When LaLuAl2O6 (I-42m) (+2.4% biaxial strain in the (100) plane, other dimensions held) is calculated with DFT (PBEsol), the computed band gap is 3.64 eV.